Calculated properties

r2SCAN+rVV10 predicts that HfO$_2$:Al (Pca2₁, 6.25% cation-site substitution, 1.56% of O sites vacant for charge balance) ((001)-oriented film at +2% epitaxial strain, biaxial, one Hf$_{30}$Al$_2$O$_{63}$ special quasirandom structure, uniform switching through the t-phase) (remark: the tetragonal structure is no minimum here, so the path may pass by others) has a mean travel of the anions relative to the cations of 0.416 Å and an effective charge of an anion over its travel of -1.86 e.
r2SCAN+rVV10 predicts that HfO$_2$:Sc (Pca2₁, 6.25% cation-site substitution, 1.56% of O sites vacant for charge balance) (zero stress, single Hf$_{30}$Sc$_2$O$_{63}$ SQS, homogeneous polarization switching via Pbcm, O ions crossing the cation planes) has a mean travel of the anions relative to the cations of 0.699 Å and an effective charge of an anion over its travel of -2.03 e.
r2SCAN+rVV10 gives cation–anion codoped Pca2₁ HfO$_2$ (La on 12.5% of cation sites, F on 6.25% of anion sites) (zero stress, single Hf$_{28}$La$_4$O$_{60}$F$_4$ SQS cell, homogeneous polarization switching with polar and spacer layers interchanged) a mean travel of the anions relative to the cations of 0.512 Å and an effective charge of an anion over its travel of -1.89 e.
r2SCAN+rVV10 predicts that polar orthorhombic (Pca21) HfO2 with In on 12.5% of the cation sites and Ta on 12.5% of the cation sites (stress-free, one quasi-random Hf24In4Ta4O64 cell, uniform polarization reversal with the polar and spacer layers swapping roles) has a mean travel of the anions relative to the cations of 0.569 Å and an effective charge of an anion over its travel of -1.95 e.
r2SCAN+rVV10 predicts that polar orthorhombic (space group No. 29, Pca2_1) Hf$_{0.5}$Zr$_{0.5}$O$_2$ containing W on 6.25% of cation sites and compensating cation-site vacancies on 3.12% of cation sites (unstressed, one Zr$_{15}$Hf$_{14}$W$_2$O$_{64}$ SQS, uniform polarization inversion, polar → tetragonal → reversed polar) (remark: the tetragonal structure is distorted) has a mean travel of the anions relative to the cations of 0.580 Å and an effective charge of an anion over its travel of -1.95 e.
r2SCAN+rVV10 predicts that w-ZnO:Cd with Cd at 8.33% of cation sites (no applied stress, one quasirandom Zn$_{44}$Cd$_4$O$_{48}$ supercell, single-domain homogeneous reversal by way of the h-BN-type structure) has a mean travel of the anions relative to the cations of 1.251 Å and an effective charge of an anion over its travel of -2.00 e.
r2SCAN+rVV10 gives polar orthorhombic (Pca21) HfO2 ((101) film at +1% biaxial strain, uniform polarization reversal with oxygen crossing the cation planes, through Pbcm) a mean travel of the anions relative to the cations of 0.706 Å and an effective charge of an anion over its travel of -2.05 e.
r2SCAN+rVV10 gives polar orthorhombic (Pca21) ZrO2 with Mg on 3.12% of the cation sites and compensating vacancies on 1.56% of the O sites ((111) film at -2% biaxial strain, one quasi-random Zr31MgO63 cell, uniform polarization reversal with oxygen crossing the cation planes, through Pbcm) a mean travel of the anions relative to the cations of 0.677 Å and an effective charge of an anion over its travel of -1.99 e.
r2SCAN+rVV10 predicts that Hf$_{0.5}$Zr$_{0.5}$O$_2$:Y (Pca2₁, 6.25% cation-site substitution, 1.56% of O sites vacant for charge balance) ((111) film, +2% biaxial strain, Hf$_{15}$Zr$_{15}$Y$_2$O$_{63}$ SQS cell, homogeneous polarization switching with polar and spacer layers interchanged) has a mean travel of the anions relative to the cations of 0.480 Å and an effective charge of an anion over its travel of -1.95 e.
r2SCAN+rVV10 gives Hf$_{0.5}$Zr$_{0.5}$O$_2$:Y (Pca2₁, 12.5% cation-site substitution, 3.12% of O sites vacant for charge balance) (zero stress, single Hf$_{14}$Zr$_{14}$Y$_4$O$_{62}$ SQS, homogeneous polarization switching via Pbcm, O ions crossing the cation planes) a mean travel of the anions relative to the cations of 0.778 Å and an effective charge of an anion over its travel of -2.00 e.
r2SCAN+rVV10 gives wurtzite Zn$_{0.67}$Mg$_{0.33}$O with 6.25% uncompensated vacancies on the oxygen sublattice (no applied stress, one quasirandom Zn$_{32}$Mg$_{16}$O$_{45}$ supercell, single-domain homogeneous reversal by way of the h-BN-type structure) a mean travel of the anions relative to the cations of 1.183 Å and an effective charge of an anion over its travel of -2.14 e.
r2SCAN+rVV10 gives wz-AlN:Ca,Ta with 4.17% Ca and 2.08% Ta as percentages of all cation sites (no applied stress, one quasirandom Al$_{45}$Ca$_2$TaN$_{48}$ supercell, single-domain homogeneous reversal by way of the h-BN-type structure) a mean travel of the anions relative to the cations of 1.172 Å and an effective charge of an anion over its travel of -2.98 e.
r2SCAN+rVV10 gives polar orthorhombic (Pca21) ZrO2 with Ga on 6.25% of the cation sites and F on 3.12% of the anion sites (stress-free, one quasi-random Zr30Ga2O62F2 cell, uniform polarization reversal through the tetragonal structure) a mean travel of the anions relative to the cations of 0.501 Å and an effective charge of an anion over its travel of -1.89 e.
r2SCAN+rVV10 gives w-GaN:La with La at 16.7% of cation sites (ε = -2% (biaxial), (0001) film, Ga$_{40}$La$_8$N$_{48}$ SQS supercell, collective wurtzite-to-wurtzite inversion via the layered-hexagonal geometry) a mean travel of the anions relative to the cations of 1.368 Å and an effective charge of an anion over its travel of -2.91 e.
r2SCAN+rVV10 gives ZrO$_2$:In (Pca2₁, 12.5% cation-site substitution, 3.12% of O sites vacant for charge balance) (unstressed, one Zr$_{28}$In$_4$O$_{62}$ SQS, uniform polarization inversion, polar → tetragonal → reversed polar) a mean travel of the anions relative to the cations of 0.451 Å and an effective charge of an anion over its travel of -1.97 e.
r2SCAN+rVV10 predicts that cation–anion codoped Pca2₁ HfO$_2$ (Y on 12.5% of cation sites, F on 6.25% of anion sites) (unstressed, one Hf$_{28}$Y$_4$O$_{60}$F$_4$ SQS, uniform polarization inversion, polar → tetragonal → reversed polar) has a mean travel of the anions relative to the cations of 0.555 Å and an effective charge of an anion over its travel of -1.83 e.